Calculated properties

## a-Ta2O5 with a surface OH coverage of 4.7 per nm², tricarbonyl(trimethylenemethane)ruthenium adsorbed on a full inhibitor layer of acetylacetone (enol) (bound by Hacac + OH* → C5H7O2* + H2O; 3.1 per nm²), less one molecule per cell,, simulation cell cross-section 1.27 nm²
optB88-vdW//r2SCAN+rVV10 results
remark: not checked against measurements; one patch of a glass that a learned potential made; the slab has a lower form
energy of molecular adsorption, with negative values meaning bound: -1.08 eV

## dried amorphous SiO2 surface exposing strained Si sites (free OH density 1.4 nm⁻²), (dimethylamino)trimethylsilane adsorbed, simulation cell cross-section 1.45 nm²
HSE06-D3(BJ)//r2SCAN+rVV10 results
remark: not checked against measurements; one patch of a glass that a learned potential made; the slab has a lower form
energy of molecular adsorption, with negative values meaning bound: -1.86 eV

## monoclinic ZrO2(-111), hydroxylated (4.5 bridging OH per nm²), bis(ethylcyclopentadienyl)ruthenium adsorbed on a full inhibitor layer of ethanol (bound by EtOH + OH* → C2H5O* + H2O; 4.5 per nm²), simulation cell cross-section 1.33 nm²
rev-vdW-DF2//r2SCAN+rVV10 results
remark: not checked against measurements
energy of molecular adsorption, with negative values meaning bound: -0.60 eV

## NiAl(110) (clean surface), H2 adsorbed, simulation cell cross-section 0.92 nm²
RPBE//r2SCAN+rVV10 results
remark: not checked against measurements
energy of molecular adsorption, with negative values meaning bound: 0.29 eV

## hydroxylated monoclinic HfO2(-111) surface with 2.3 terminal and 2.3 bridging OH groups per nm², aniline adsorbed, simulation cell cross-section 1.31 nm²
rev-vdW-DF2//r2SCAN+rVV10 results
remark: not checked against measurements
energy of molecular adsorption, with negative values meaning bound: -1.47 eV

## clean molybdenum (110) surface, tetrakis(dimethylamido)hafnium adsorbed on a full inhibitor layer of bis(dimethylamino)dimethylsilane (bound by SiMe2(NMe2)2 → SiC6H17N2* + ½ H2; 2.0 per nm²), simulation cell cross-section 1.54 nm²
optB88-vdW//r2SCAN+rVV10 results
remark: not checked against measurements
energy of molecular adsorption, with negative values meaning bound: -0.86 eV

## a-Al2O3 with a surface OH coverage of 7.2 per nm², MoO2Cl2 adsorbed on a full inhibitor layer of pyrrole (bound by pyrrole + OH* → C4H4N* + H2O; 2.7 per nm²), simulation cell cross-section 1.11 nm²
rev-vdW-DF2//r2SCAN+rVV10 results
remark: not checked against measurements; one patch of a glass that a learned potential made; the slab has a lower form
energy of molecular adsorption, with negative values meaning bound: -0.97 eV

## clean cobalt (0001) surface, Hf(NO3)4 adsorbed, simulation cell cross-section 0.84 nm²
optB88-vdW//r2SCAN+rVV10 results
remark: not checked against measurements; a lower, reacted state exists
energy of molecular adsorption, with negative values meaning bound: -2.33 eV

## amorphous Si3N4, surface groups: 4.3 NH2/nm² + 4.3 NH/nm², tricarbonyl(2,3-dimethylbutadiene)ruthenium adsorbed on a full inhibitor layer of acetic acid (bound by AcOH + NH2* → C2H3O2* + NH3; 4.3 per nm²), simulation cell cross-section 1.16 nm²
HSE06-D3(BJ)//r2SCAN+rVV10 results
remark: not checked against measurements; one patch of a glass that a learned potential made; the slab has a lower form
energy of molecular adsorption, with negative values meaning bound: -0.71 eV

## bare Ru(0001), HfI4 adsorbed on a full inhibitor layer of ethanol (bound by EtOH → C2H5O* + ½ H2; 5.7 per nm²), less one molecule per cell,, 1.57 nm² cell
optB88-vdW//r2SCAN+rVV10 results
remark: not checked against measurements; it binds more strongly between the inhibitors
energy of molecular adsorption, with negative values meaning bound: -0.61 eV

## clean tungsten (110) surface, MoOCl4 adsorbed on a full inhibitor layer of trimethoxy(propyl)silane (bound by Si(nPr)(OMe)3 → SiC5H13O2* + CH2O* + ½ H2; 2.0 per nm²), less one molecule per cell,, simulation cell cross-section 1.48 nm²
optB88-vdW//r2SCAN+rVV10 results
remark: not checked against measurements; the reference layer relaxed to a lower form
energy of molecular adsorption, with negative values meaning bound: -5.88 eV

## model Ru native oxide: disordered RuO2 overlayer on Ru(0001), 3.8 OH per nm², butanethiol adsorbed, simulation cell cross-section 1.57 nm²
optB88-vdW//r2SCAN+rVV10 results
remark: not checked against measurements; its electronic state is in doubt; one patch of a glass that a learned potential made
energy of molecular adsorption, with negative values meaning bound: -1.65 eV